DFT results

Compound, Symmetry, Functional, Result
Sn8Mg16Ge8P31N, P1, r²SCANh, volume per atom 23 Å³/atom
Yb2Te5O13(001) surface, P-1, r²SCAN+D4, ionization energy 5.7 eV
CuCeLiTe4, P4/nmm, r²SCAN+rVV10, formation energy -0.9 eV atom⁻¹
Bi4SrO8(10-1) surface, P-1, r2SCAN, specific surface energy 0.1 J/m²